4H-carborundum, Pt_Si, hexagonal Si position in the 4H lattice, charge q = -1, 3 unpaired e⁻, free-carrier scattering omitted, defects at 1E20/cm3, directional avg. | r2SCAN + T-matrix and Boltzmann transport (remark: this method missed its lab check on dopants that give free carriers; the defect's scattering is probably a little low; leaves out scattering by the defect's spin or reorientation) | reduction in lattice thermal conductivity at room temperature: 68 % | excess thermal resistivity at room temperature: 5.0 m K/kW
ordered Hf0.5Zr0.5O2 (Pc, #7), (Si_Hf–O_i) defect complex, polar orthorhombic phase, Hf and Zr in alternate (001) planes, charge +2, on the O site with 2 Hf at 2.13 to 2.25 Å and 2 Zr at 2.13 to 2.26 Å, atom: O with 1 O at 1.48 Å, 1 Hf at 2.06 Å and 1 Zr at 2.21 Å, part of the defect | HSE06 ΔSCF on r2SCAN geometries (remark: such values missed their lab check) | O 1s binding energy minus its site-averaged value in the defect-free lattice: 2.81 eV
elementary step CHC(C)O* + * → CCO* + CH* on Rh(211) | rev-vdW-DF2 (remark: not checked against measurements) | energy change of the surface reaction, each species adsorbed on its own: -0.44 eV
amorphous InGaZnO4, O atom (bonded to 1 Ga and 2 Zn; to 1 In, 1 Ga and 2 Zn without the defect; 3.36 Å from the defect) at an O vacancy (charge +2; the missing O was bonded to 1 In, 1 Ga and 1 Zn; nearest metals In at 2.2 Å, Ga at 2.4 Å, Zn at 2.7 Å, Zn at 2.8 Å and In at 3.2 Å) | r²SCAN (remark: such values missed their lab check; a learned potential made the glass) | ¹⁷O quadrupole coupling C_Q (eQV_zz/h): 5.26 MHz | electric-field-gradient (EFG) asymmetry η: 0.27
polar o-Hf0.5Zr0.5O2 with 6.25% of the cations replaced by Ce, (111)-oriented film at +1% epitaxial strain, biaxial, one Hf15Zr15Ce2O64 special quasirandom structure, uniform switching in which polar layers become spacers and vice versa | GGA-PBEsol (remark: not checked against measurements) | E_reversed − E_initial (dopants fixed in place): 0.0 meV per formula unit | spontaneous polarisation along c, taken as half the switched charge: 49.5 μC cm⁻²
wz-AlN with a cation-site Er concentration of 50%, fully relaxed, one Al24Er24N48 SQS, uniform switching through the layered hexagonal (P6_3/mmc) structure | GGA-PBEsol (remark: the same calculation in r2SCAN+rVV10 missed its lab check; real films switch at far lower fields) | intrinsic coercive field for forward switching, from the steepest slope of the energy path: 11.3 MV/cm | homogeneous-switching coercive field from the path's steepest slope, backward: 11.6 MV/cm
gas-phase dissociative electron attachment e⁻ + SiH3Me → SiH3⁻ + CH3 | PBE0-D3(BJ)//ωB97X-D3(BJ) (remark: not checked against measurements) | minimum energy thermochemically required for the reaction at 0 K: 2.32 eV
Cl-Si(100) surface (2×1, 1 Cl on each dimer atom), etch step (*Si)2(*SiCl)SiCl + HCl(g) → (*Si)(*SiCl)SiCl2 + *SiH (HCl breaking the Si-Si back bond; biaxially strained by -2%), 1.14 nm² supercell | HSE06-D3(BJ)//r2SCAN+rVV10 (remark: its k-points omit Γ, so the gap may be too wide) | calculated pre-reaction bandgap of the thin slab with surface states: 1.89 eV | E_HOMO (slab, before reaction, vs. vacuum): -6.31 eV | vacuum-aligned LUMO level of the starting slab: -4.42 eV | calculated gap between the highest occupied and lowest unoccupied levels of the thin slab at the TS, including surface states: 1.87 eV | calculated thin-slab energy gap with the products still on the surface, taking surface states into account: 1.92 eV
the reaction MoO(OH)* → MoO* + OH* on Si-terminated tetragonal MoSi2(112) | optB88-vdW//rev-vdW-DF2 (remark: this method puts whole depositions too far uphill) | energy change of the surface reaction, each species adsorbed on its own: -0.29 eV
amorphous In-Zn-O with In:Zn = 1:5, In atom (bonded to 5 O at 2.10 to 2.35 Å), defect-free quenched configuration #1 | LAK on r2SCAN geometries (remark: such values missed their lab check, which had only other elements; a learned potential made the glass; the sign means little, as η is near 1) | ¹¹⁵In quadrupole coupling C_Q (eQV_zz/h): -101 MHz
Ge interstitial in a-Al2O3, defect charge +2, ensemble average over cells | r²SCAN (remark: not checked against measurements; a learned potential made the glass; a lower path may be missing; a saddle is unconfirmed) | migration energy barrier to a distance of 10 Å, referenced to the lowest site: 3.70 eV
V8O (P42/mnm, #136) | optB88-vdW//rev-vdW-DF2 (remark: not checked against measurements; open d shells are described poorly without a U) | harmonic formation enthalpy at 298 K relative to solid V and gaseous O2 at 1 bar: -0.530 eV per atom
free-standing monolayer 1T-HfS2 | r2SCAN+rVV10 | calculated energy gap: 1.63 eV
Ru (0001), bare, reaction HfCp2Cl2 → C10H9Cl2Hf* + H* (by C-H scission; HfCp2Cl2 = dichlorobis(cyclopentadienyl)hafnium) at a full inhibitor layer of butanethiol (bound by BuSH → C4H9S* + ½ H2; 5.7 per nm²), less one molecule per cell,, 1.57 nm² surface unit cell | rev-vdW-DF2//r2SCAN+rVV10 (remark: not checked against measurements; an unconfirmed saddle) | transition-state energy relative to the separated reactants: 1.15 eV | transition-state energy relative to the adsorbed state: 1.70 eV | change in transition-state energy due to the inhibitor (inhibited − uninhibited, most favorable site on each): 2.76 eV
a shorted capacitor of polar (Pca21) Hf0.5Zr0.5O2 (001) between Mo(110) electrodes, 8 cation planes thick, ordered alloy, bcc Mo strained to fit the film, abrupt single-domain model, polarization counted from cubic fluorite, with 1/2 O added and 1/2 H added for each outermost cation at its top interface, polarized toward the top interface, at the interface that the polarization points toward | r2SCAN+rVV10 (remark: not checked against measurements) | distance between the film's outermost cation plane and the first electrode plane: 2.70 Å | interface-plane rumpling on the electrode side: 0.44 Å | Bader charge summed over the near half of the electrode, per interface area: 5.06 e/nm² | mean QTAIM charge of the outermost H atoms in the film: -0.51 e | mean QTAIM charge of the outermost O atoms in the film: -1.25 e | maximum H–cation rumpling at the film's termination (positive for H outward): 1.52 Å
α-quartz SiO2(0001) with a geminal silanol surface concentration of 9.7 × 10¹⁴ cm⁻², C atom (in C12H33N4Zr; bonded to 2 H, N and C; C-N 1.48 Å, C-C 1.51 Å) of reacted Zr(NEtMe)4 (turned into C12H33N4Zr (with H from the slab, on O)), θ = 0.70 nm⁻² | r2SCAN ΔSCF on r2SCAN+rVV10 geometries (remark: its lab check passed, but had no case like this; other products may be lower) | C 1s binding energy (referenced to the vacuum level of the adsorbate-free surface, calibrated to one measured line): 291.54 eV